Simulation summary

| compound | space group | theory | remark | mixing energy relative to SrN and SrP in the C2/m structure [meV per atom] |
|---|---|---|---|---|
| Sr₄P₃N | Cm, #8 | PBEsol | doubtful: the cell and its end members may not have kept one structure | 23.29 |